GGA-PBEsol run on AgPd3Zn4 in R-3m, at 4 GPa finished: mean atomic volume = 14 Å³ per atom
GGA-PBE run on SrSc2B2O7 in R32 finished: calculated E_gap = 4.5 eV
GGA-PBEsol run on cristobalite-type boron arsenate in I-4, (110) in-plane biaxial strain of +3%, no out-of-plane cell relaxation finished: static dielectric constant κ = 6
GGA-PBEsol run on LaYTi2O6 in P4/mmm finished: E_f = -3.2 eV/atom
optB88-vdW run on In2NP in P-6m2 (remark: doubtful: it includes the strain energy of another functional's geometry) finished: E_f = 0.6 eV/atom
rigid-ion Morse (force field) run on Ba2SrTi3O9 in Pmm2 (remark: doubtful) finished: mean atomic volume = 13 Å³ per atom
AM05 run on WMo3N4 in P6_3mc finished: density of states within about 0.4 eV of the Fermi energy = 0.394 states/eV per atom
GGA-PBEsol run on WTiSi2 in Pmc2_1, uniaxially strained by -1% along [001] finished: density of states within about 0.2 eV of the Fermi energy = 0.690 states/eV per atom, ΔE vs. the undeformed cell = 0.839 meV/atom, uniaxial stress (tension positive) = -1.837 GPa
r2SCAN meta-GGA run on HfZr2TiN4 in C2 (remark: doubtful: it includes the strain energy of another functional's geometry) finished: E_f = -1.9 eV/atom
GGA-PBE run on CoZn2O3 in Cmc2_1, spins antiparallel between neighbouring (001) planes finished: net magnetic moment μ = 0.0 μ_B/atom
GGA-PBEsol run on MnFePtPd in Pmmm finished: maximum distance from Fe to its first-shell neighbors = 2.714 Å
GGA-PBE run on A15 Zr3Au in Pm-3n, +2% biaxial strain in the (110) plane, other dimensions held finished: average nearest-neighbor distance = 2.870 Å, minimum first-shell distance around Zr = 2.789 Å, maximum distance from Zr to its first-shell neighbors = 3.458 Å
r2SCAN meta-GGA run on Ga2AlAs3 in Cc (remark: doubtful: it includes the strain energy of another functional's geometry) finished: E_f = -0.5 eV/atom
GGA-PBE run on SrTi2ZrO6 in P4/mmm (remark: doubtful) finished: largest local magnetic moment (spin contribution) = 0.178 μB
LDA (VWN) run on germanium(II) sulfide in F-43m (remark: doubtful: it includes the strain energy of another functional's geometry) finished: total energy with respect to the NaCl-type structure = 392.7 meV/atom
GW (G0W0@PBE) run on γ-copper monobromide, biaxial ε∥ = -1%, (111) plane finished: calculated E_gap = 1.3 eV [lab value: unstrained CuBr (zincblende, F-43m): band gap = 2.98 eV]
HSE06@PBE run on Li2GeS3 in Cc, +2.25% shear strain between [001] and [010] finished: calculated lowest direct bandgap = 3.406 eV
GGA-PBEsol run on Pd2GeSi in Pmn2_1, biaxial ε∥ = +0.75%, (001) plane finished: mean atomic volume = 15 Å³ per atom
SCAN run on YTe in P-6m2, +2.25% biaxial strain in the (0001) plane, other dimensions held finished: density of states within about 0.2 eV of the Fermi energy = 1.342 states/eV per atom, average Fermi velocity = 2.745 10⁵ m/s, ΔE vs. the undeformed cell = 11.02 meV/atom, mean in-plane normal stress in the tension-positive convention = 2.804 GPa
GGA-PBEsol run on TiWO5 in I4mm (remark: doubtful) finished: directionally averaged hole effective mass (harmonic mean) = 1.434 m_0
DFT-LDA run on Al2PAs in P-4m2 finished: mean atomic volume = 21 Å³ per atom
GGA-PBE run on Co3Ga3Al4 in Im-3m finished: E_f = -0.2 eV/atom
PBE+U run on GdRh4Al2Ge4 in I-42m finished: net magnetic moment μ = 0.0 μ_B/atom
rev-vdW-DF2 run on ottemannite Sn2S3 in Pnma, +0.75% shear strain between [010] and [001] finished: average nearest-neighbor distance = 2.584 Å, minimum first-shell distance around S = 2.524 Å, maximum distance from S to its first-shell neighbors = 2.795 Å